First-principles data

| Formula | Symmetry | System | Functional | Remark | Result |
|---|---|---|---|---|---|
| gaseous SiH2(iBu) | - | name: dihydrido(isobutyl)silicon | binary-encounter-Bethe (BEB) theory on G0W0 levels//ωB97X-D3(BJ) | not checked against measurements | position of the maximum in the electron ionisation cross-section 68 eV |
| 4H-silicon carbide | - | C_Si-Al_Si complex, energetically preferred configuration in each charge state | r2SCAN | not checked against measurements | (0/-1) CTL above the VBM 0.25 eV; ∂(ε(0/-1) − E_VBM)/∂P 1 meV/GPa; pressure coefficient of the (0/-1) transition level relative to the conduction band, as depth below the CBM 1 meV/GPa |
| ZrSi₂ (zirconium disilicide) | #63 | free-standing (110) slab, 1.91 nm thick,, [11̄0] transport at 300 K, 32-atomic-layer slab with two Si-terminated surfaces, each cleaved 0.37 Å above the underlying Si layer | r2SCAN | not checked against measurements | ballistic conductance per unit width 3.72 G₀/nm; area-normalized ballistic conductance 0.151 ×10¹⁵ S/m²; area-normalized ballistic conductance relative to bulk 0.667; electrical conductivity normalized to the bulk value for the same constant relaxation time 0.375 |
| densified glassy SiO₂ with a single La interstitial | - | q = +2 e, Fermi level in mid-gap, arithmetic mean over the global-minimum sites of the cells | PBEsol on r2SCAN geometries | not checked against measurements; the glass is a bond-switching model | solution energy relative to bulk La -0.51 eV; solution energy relative to a free lanthanum atom -5.26 eV |
| Ti₅Si₃ (pentatitanium trisilicide) | #193 | Nᵢ, N at its preferred site, with 6 Ti in its coordination shell | r2SCAN | - | q_Bader(N) -1.78 e; Bader atomic volume of nitrogen 11.8 Å3 |
| WF₆ (g) + 3 HCHO (g) = W (s) + 3 CO (g) + 6 HF (g) | - | - | r2SCAN+rVV10//rev-vdW-DF2 | this method missed its lab check, putting depositions too far uphill | electronic energy change of the reaction, ΔE 4.31 eV; free energy of reaction, ΔGr, at 200 °C and a partial pressure of 1 bar for each gas 0.80 eV; free energy of reaction, ΔGr, at 300 °C and a partial pressure of 1 bar for each gas 0.11 eV; free energy of reaction, ΔGr, at 400 °C and a partial pressure of 1 bar for each gas -0.59 eV |
| aqueous-phase [In(C₆H₁₈N₄)(H₂O)₂]3+ | - | distorted octahedral, singlet, ligand bound by 4 amine N; ligand, in any protonation state: triethylenetetramine | ωB97M-V/SMD//B3LYP-D4 with no outer waters | - | ε_HOMO -10.679 eV; ε_LUMO (orbital may be diffuse) 0.140 eV; Gibbs energy of solvation in a continuum solvent -1684.0 kJ/mol; dipole moment μ about the centre of mass 6.80 D |
| monoclinic (P21/c) HfO₂ with N on 3.12% of the anion sites and H on 3.12% of the anion sites | - | fully relaxed Hf₃₂O₆₀N₂H₂ supercell | HSE06 on r2SCAN+rVV10 geometries | not checked against measurements | HOMO offset relative to the polar orthorhombic Pca2_1 phase, with levels aligned at the anions 0.02 eV; CBO with respect to the polar Pca21 phase, aligned at the anions -0.21 eV |
| a single Zr adatom on monolayer 1T-HfS2 | - | - | PBEsol | the same calculation in r2SCAN+rVV10 missed its lab check on barriers | minimum activation energy for surface diffusion by hopping 1.076 eV |
| amorphous InGaO_x (In/Ga = 3/1) | - | O atom (bonded to 4 In at 2.10 to 2.27 Å), defect-free, melt-quenched sample 8 | LAK on r2SCAN geometries | such values missed their lab check; a learned potential made the glass | ¹⁷O quadrupole coupling C_Q (eQV_zz/h) 1.92 MHz |
| gaseous TeBr3 | - | name: tellurium tribromide | G0W0@ωB97X-D3(BJ)//ωB97X-D3(BJ) | not checked against measurements | binding energy of occupied level 7 counted down from the HOMO, degenerate levels counted once 11.3 eV; binding energy of occupied level 8 counted down from the HOMO, degenerate levels counted once 11.8 eV; binding energy of occupied level 9 counted down from the HOMO, degenerate levels counted once 12.3 eV; binding energy of occupied level 10 counted down from the HOMO, degenerate levels counted once 12.9 eV; binding energy of occupied level 11 counted down from the HOMO, degenerate levels counted once 13.7 eV; binding energy of occupied level 12 counted down from the HOMO, degenerate levels counted once 13.9 eV |
| ordered Hf₀.₅Zr₀.₅O₂ | #65 | Ptᵢ, under the most favourable growth conditions for the dopant, Δμ_Pt = 0 eV relative to the elemental phase | r2SCAN with HSE06 band edges | a lower state may be missing; not checked against measurements | formation energy E_f of the defect with charge -3 for a Fermi level at the top of the valence band 17.43 eV; formation energy E_f of the defect with charge -4 for a Fermi level at the top of the valence band 22.14 eV; E_form (EF at midgap) 4.25 eV |
| the reaction CH3OH* → CH2OH* + H* on Ru(10-15) precovered with 1.8 (EtCp) per nm² | - | 1.69 nm² cell | r2SCAN+rVV10//rev-vdW-DF2 | the same calculation in rev-vdW-DF2 missed its lab check on clean surfaces' barriers; any barrier to entering the layer is left out | apparent activation barrier, referenced to the gas-phase reactant -0.31 eV |
| InP (indium(III) phosphide) | - | Nb_In, overall spin moment 1 μB when the defect charge is +1, 2 μB when it is 0 | HISS | this method missed its lab check | (+1/0) CTL above the VBM 0.63 eV; (+1/0) CTL below the CBM 1.10 eV |
| amorphous In-Ga-Zn oxide (In:Ga:Zn = 3:1:1) | - | O atom (neighbours Ga at 1.86 Å (which has 4 O), In at 2.03 Å (4 O), Zn at 2.07 Å (4 O); 2.88 Å from the defect) at an O vacancy (charge +2; the missing O was bonded to 4 In; nearest metals In at 2.2 Å, In at 2.5 Å, In at 2.6 Å, In at 2.7 Å and In at 3.1 Å), 1 eV broadening, energy scale calibrated to ZnO's measured peak | r2SCAN with half a core hole | such values missed their lab check; a learned potential made the glass | O K-edge onset energy (σ = 0.25 Mb) 530.58 eV; center of mass of the O K-edge XAS spectrum between 528 and 548 eV 538.50 eV; O K-edge XAS peak position (1st of 3 peaks) 535.7 eV; O K-edge absorption peak energy (2nd of 3 peaks) 538.3 eV; O K-edge absorption peak energy (3rd of 3 peaks) 541.6 eV |
| clean Co(0001) | - | O atom (in CO; bonded to C) of the adsorbed product of the step Mo(CO)6 → Mo(CO)5* + CO*, 1.19 nm⁻² coverage | r2SCAN ΔSCF on r2SCAN+rVV10 geometries | its lab check passed, but had no case like this; the product may have lower forms | EB(O 1s) (EF = 0, calibrated to one experimental line) 530.74 eV |